Computed values

We ran HSE06 on a pair made of a La dopant on a Zr site and a Sc dopant on a Zr site in monoclinic zirconia (charge -1, spin 1/2, about C1 symmetry, nucleus: Zr with 7 O at 2.02 to 2.37 Å, 2.09 Å from the atom with the most spin) (remark: this charge is never the stable one) and found that its ⁹¹Zr quadrupole coupling constant CQ is -44.0 MHz, its asymmetry parameter η is 0.21, its atomic spin population (Voronoi partitioning) is -0.018 electrons, its spin-up minus spin-down s occupation in the atom's PAW sphere is -0.003 electrons, its spin-up minus spin-down p occupation in the atom's PAW sphere is -0.001 electrons and its d-orbital spin population in the atom's PAW sphere is -0.014 electrons.

When a pair made of an Al dopant on a Zr site and a C dopant on an O site in HfZrO4 (HZO) (Pc) (polar orthorhombic phase, Hf and Zr in alternate (001) planes, charge 0, spin 1/2, on the O site with 1 Hf and 2 Zr at a mean 2.11 Å, about C1 symmetry, nucleus: Zr with 7 O at 2.11 to 2.29 Å, 3.09 Å from the atom with the most spin) is calculated with PBEsol on HSE06 geometries, the ⁹¹Zr quadrupole coupling constant CQ is 15.5 MHz and the atomic spin population (Voronoi partitioning) is 0.012 electrons.